Calculated properties

VRu2B in P6_3/mmc by r2SCAN meta-GGA → largest atomic magnetic moment 1.48 μ_B, J_s 0.37 T, magnitude of the spin polarisation of the Fermi-level density of states 8 %, E(lowest non-FM order) − E(FM) 43 meV per magnetic atom
Y2FeS5 in Pnnm by r²SCAN+rVV10 → largest atomic magnetic moment 3.50 μ_B, J_s 0.00 T, E(lowest non-FM order) − E(FM) -168 meV per magnetic atom
Mg2CoO4 in P4_122 by r²SCAN+U → largest atomic magnetic moment 0.99 μ_B, J_s 0.00 T, E(lowest non-FM order) − E(FM) -4 meV per magnetic atom
Fe3CoB3 in I41/amd by r2SCAN meta-GGA (remark: the magnetic order is undecided) → largest atomic magnetic moment 2.83 μ_B, J_s 1.39 T, magnitude of the spin polarisation of the Fermi-level density of states 20 %, E(lowest non-FM order) − E(FM) 0.0 meV per magnetic atom
Fe2F5 in P-1 by r²SCAN+U → largest atomic magnetic moment 4.05 μ_B, J_s 0.00 T
BiNbSb2Te6 in P3 by r²SCAN+rVV10 (remark: the magnetic order is undecided) → largest atomic magnetic moment 0.46 μ_B, J_s 0.01 T, magnitude of the spin polarisation of the Fermi-level density of states 0.00 %, E(lowest non-FM order) − E(FM) 0.0 meV per magnetic atom
VTeF in Cmc21 by r²SCAN+rVV10 → largest atomic magnetic moment 2.23 μ_B, J_s 0.00 T, E(lowest non-FM order) − E(FM) -43 meV per magnetic atom
Cr3SiTe3 in Cm by r2SCAN meta-GGA → largest atomic magnetic moment 3.66 μ_B, J_s 0.24 T, magnitude of the spin polarisation of the Fermi-level density of states 6 %, E(lowest non-FM order) − E(FM) -120 meV per magnetic atom
YMo5 in C2/m by r2SCAN meta-GGA (remark: the magnetic order is undecided) → largest atomic magnetic moment 0.20 μ_B, J_s 0.01 T, magnitude of the spin polarisation of the Fermi-level density of states 1 %, E(lowest non-FM order) − E(FM) -1 meV per magnetic atom
CrIr2Ag in P4/mmm by r2SCAN meta-GGA → largest atomic magnetic moment 3.13 μ_B, J_s 0.15 T, magnitude of the spin polarisation of the Fermi-level density of states 21 %, E(lowest non-FM order) − E(FM) -131 meV per magnetic atom
Ni2MoSe5 in P3m1 by r²SCAN+rVV10 (remark: the magnetic order is undecided) → largest atomic magnetic moment 0.41 μ_B, J_s 0.02 T, magnitude of the spin polarisation of the Fermi-level density of states 27 %, E(lowest non-FM order) − E(FM) 0.0 meV per magnetic atom
Cu3MoO6 in P-1 by r2SCAN meta-GGA → largest atomic magnetic moment 0.63 μ_B, J_s 0.00 T, E(lowest non-FM order) − E(FM) -19.5 meV per magnetic atom